Computed values

When polar orthorhombic (Pca21) ZrO2 with Ce on 6.25% of the cation sites ((111) film at -3% biaxial strain, one quasi-random Zr30Ce2O64 cell, uniform polarization reversal through the tetragonal structure) is calculated with HSE06 on r2SCAN+rVV10 geometries, the computed band gap (at the transition state) is 4.28 eV.

When Sc,V-codoped polar orthorhombic ZrO$_{2}$ (Pca2₁) with 3.12% Sc and 3.12% V on the cation sites (stress-free, one quasi-random Zr30ScVO64 cell) is calculated with HSE06 (remark: not checked against measurements), the computed band gap (counting any defect levels) is 3.48 eV.

When Eu-substituted m-phase Hf$_{0.5}$Zr$_{0.5}$O$_{2}$ (P21/c) with a Eu cation fraction of 18.8% and a compensating O-vacancy fraction of 4.69% (stress-free, one quasi-random Hf13Zr13Eu6O61 cell) is calculated with HSE06 (remark: not checked against measurements; 4f levels left out), the computed band gap (counting any defect levels) is 5.34 eV.

We ran HSE06 on r2SCAN+rVV10 geometries on anatase TiO2 with 1 Y for Ti and 1 interstitial H in 8 formula units (lowest arrangement found, stress-free, space group P1) (remark: not checked against measurements) and found that its computed band gap is 3.80 eV.

When beryllium-substituted bulk GaN in the graphite-like hexagonal phase (sheets held planar, 6.25% of cations substituted, compensated by removing 2.08% of the nitrogen) (stress-free, one quasi-random Ga45Be3N47 cell) is calculated with LDA (remark: the same calculation in HSE06 missed its lab check), the computed band gap (counting any defect levels) is 0.62 eV.

We ran r2SCAN+rVV10 on polar orthorhombic (Pca21) HfO$_{2}$ with Ca on 3.12% of the cation sites and compensating vacancies on 1.56% of the O sites ((001) film at -1% biaxial strain, one quasi-random Hf31CaO63 cell) (remark: not checked against measurements) and found that its computed band gap (counting any defect levels) is 4.06 eV.

When boron-doped wurtzite AlN (25% of cation sites) (stress-free, one quasi-random Al36B12N48 cell) is calculated with HSE06 (remark: this method missed its lab check), the computed band gap (counting any defect levels) is 5.20 eV.

When an antiparallel bilayer of boron phosphide on MoS2 in AbA Ba stacking (sites lettered from the bottom, anions in capitals, strained to a common lattice) is calculated with r2SCAN+rVV10 (remark: not checked against measurements), the computed band gap is 0.97 eV.

We ran PBEsol on planar layered-hexagonal ZnO, constrained flat (clamped to the wurtzite phase's (0001) plane at 0% biaxial strain) (remark: the same calculation in HSE06 missed its lab check) and found that its computed band gap is 0.95 eV.

We ran PBEsol on charge-compensated Al-doped tetragonal HfO$_{2}$ (P42/nmc) with Al on 12.5% of cation sites and vacancies on 3.12% of O sites (clamped to the polar phase's (001) plane at +2% biaxial strain, in its own lowest orientation, one quasi-random Hf28Al4O62 cell) (remark: not checked against measurements; the tetragonal cell is distorted, and is tetragonal only on average) and found that its computed band gap (counting any defect levels) is 4.13 eV.

We ran PBEsol on centrosymmetric orthorhombic (Pbcn) HfO$_{2}$ with Y dopants on 6.25% and Ta dopants on 6.25% of the metal sites (stress-free, one quasi-random Hf28Y2Ta2O64 cell) (remark: not checked against measurements) and found that its computed band gap (counting any defect levels) is 4.25 eV.

We ran rev-vdW-DF2 on an antiparallel bilayer of MoS2 in AbA BaB stacking (sites lettered from the bottom, anions in capitals) (remark: not checked against measurements) and found that its computed band gap is 1.27 eV.

When perovskite-phase SrTiO$_{3}$ with Ca occupying 4 of the Sr sites in 8 formula units (one quasi-random cell, (001) film at +1% biaxial strain, space group Pm) is calculated with PBEsol (remark: not checked against measurements; for one orientation of the dopants), the computed band gap is 2.19 eV.

When tetragonal ZrO$_{2}$ (P42/nmc) whose cation sites are 3.12% La and 3.12% Y and whose O sites are 1.56% vacant for charge compensation (stress-free, one quasi-random Zr30LaYO63 cell) is calculated with HSE06 on r2SCAN+rVV10 geometries (remark: not checked against measurements), the computed band gap (counting any defect levels) is 5.62 eV.

When Mg-doped, O-deficient anatase TiO$_{2}$ (1 Mg_Ti + 1 V_O in 12 f.u.) (lowest arrangement found, stress-free, space group P1) is calculated with HSE06 on r2SCAN+rVV10 geometries (remark: not checked against measurements), the computed band gap is 4.16 eV.

We ran r2SCAN+rVV10 on antipolar o-ZrO$_{2}$ (Pbca) with Te substituted at 12.5% of the cation sites (stress-free, one quasi-random Zr28Te4O64 cell) (remark: not checked against measurements) and found that its computed band gap (counting any defect levels) is 3.11 eV.

When polar orthorhombic (Pca21) HfO$_{2}$ with Al on 6.25% of the cation sites and compensating vacancies on 1.56% of the O sites ((001) film at +2% biaxial strain, one quasi-random Hf30Al2O63 cell) is calculated with HSE06 on r2SCAN+rVV10 geometries (remark: not checked against measurements), the computed band gap (counting any defect levels) is 5.29 eV.

We ran HSE06 on r2SCAN+rVV10 geometries on polar orthorhombic (Pca21) HfO2 (clamped to the polar phase's (011) plane at -3% biaxial strain, in its own lowest orientation) (remark: not checked against measurements) and found that its computed band gap is 6.07 eV.

When anatase TiO2 with 1 Mg for Ti and 1 O vacancy in 8 formula units (lowest arrangement found, stress-free, space group Cm) is calculated with DD-PBE0 on r2SCAN+rVV10 geometries (remark: not checked against measurements; the anatase cell is probably only metastable), the computed band gap is 4.09 eV.

When monoclinic (P21/c) ZrO2 with Y on 12.5% of the cation sites and W on 6.25% of the cation sites (stress-free, one quasi-random Zr26Y4W2O64 cell) is calculated with LDA (remark: not checked against measurements), the computed band gap (counting any defect levels) is 2.48 eV.

When charge-compensated In-doped tetragonal ZrO$_{2}$ (P42/nmc) with In on 6.25% of cation sites and vacancies on 1.56% of O sites (clamped to the polar phase's (001) plane at -2% biaxial strain, in its own lowest orientation, one quasi-random Zr30In2O63 cell) is calculated with LDA (remark: not checked against measurements), the computed band gap (counting any defect levels) is 3.60 eV.

We ran HSE06 on r2SCAN+rVV10 geometries on Al,Ta-codoped polar orthorhombic Hf$_{0.5}$Zr$_{0.5}$O$_{2}$ (Pca2₁) with 6.25% Al and 6.25% Ta on the cation sites (stress-free, one quasi-random Hf14Zr14Al2Ta2O64 cell, uniform polarization reversal with the polar and spacer layers swapping roles) (remark: another path to the same state is lower) and found that its computed band gap (at the transition state) is 5.62 eV.

When polar orthorhombic (Pca21) Hf$_{0.5}$Zr$_{0.5}$O$_{2}$ with Gd on 6.25% of the cation sites and compensating vacancies on 1.56% of the O sites ((001) film at 0% biaxial strain, one quasi-random Hf15Zr15Gd2O63 cell, uniform polarization reversal through the tetragonal structure) is calculated with HSE06 on r2SCAN+rVV10 geometries (remark: 4f levels left out), the computed band gap (at the transition state) is 5.26 eV.

When tetragonal P42/nmc HfO$_{2}$ with Zr substituting 75% of the cations (stress-free, one quasi-random Zr24Hf8O64 cell) is calculated with HSE06 on r2SCAN+rVV10 geometries, the computed band gap (counting any defect levels) is 5.82 eV.

We ran HSE06 on r2SCAN+rVV10 geometries on anatase TiO2 ((001) film clamped to the lattice of SrRuO3, space group P41212) (remark: not checked against measurements) and found that its computed band gap is 3.67 eV.

When HfO$_{2}$:Sn (Pca2₁, Sn on 3.12% of cation sites) (stress-free, one quasi-random Hf31SnO64 cell) is calculated with HSE06 (remark: not checked against measurements), the computed band gap (counting any defect levels) is 5.64 eV.

When Gd+Ta co-substituted ZrO$_{2}$ with the tetragonal P42/nmc structure (cation-site fractions: 3.12% Gd, 3.12% Ta) (stress-free, one quasi-random Zr30GdTaO64 cell) is calculated with HSE06 on r2SCAN+rVV10 geometries (remark: not checked against measurements; 4f levels left out), the computed band gap (counting any defect levels) is 5.57 eV.

When wurtzite GaN with Zn on 16.7% of the cation sites and Zr on 16.7% of the cation sites ((0001) film at +2% biaxial strain, one quasi-random Ga32Zn8Zr8N48 cell) is calculated with HSE06 on r2SCAN+rVV10 geometries (remark: this method missed its lab check), the computed band gap (counting any defect levels) is 2.54 eV.

When boron-doped wurtzite Al$_{0.75}$Sc$_{0.25}$N (12.5% of cation sites) (stress-free, one quasi-random Al30Sc12B6N48 cell, uniform polarization reversal through the layered hexagonal structure) is calculated with HSE06 on r2SCAN+rVV10 geometries, the computed band gap (at the transition state) is 2.89 eV.

When planar layered-hexagonal AlN, constrained flat (clamped to the wurtzite phase's (0001) plane at +1% biaxial strain) is calculated with HSE06 on r2SCAN+rVV10 geometries (remark: this method missed its lab check), the computed band gap is 4.97 eV.

When antipolar o-Hf$_{0.5}$Zr$_{0.5}$O$_{2}$ (Pbca) with 3.12% Mg cation substitution compensated by 1.56% vacancies on the O sublattice (clamped to the polar phase's (111) plane at -1% biaxial strain, in its own lowest orientation, one quasi-random Zr16Hf15MgO63 cell) is calculated with HSE06 on r2SCAN+rVV10 geometries (remark: not checked against measurements), the computed band gap (counting any defect levels) is 5.47 eV.

We ran r2SCAN+rVV10 on h-BN-like AlN with 4.17% B substitution on the cation sublattice, layers constrained to be planar (clamped to the wurtzite phase's (0001) plane at +1% biaxial strain, one quasi-random Al46B2N48 cell) (remark: the same calculation in HSE06 missed its lab check) and found that its computed band gap (counting any defect levels) is 4.02 eV.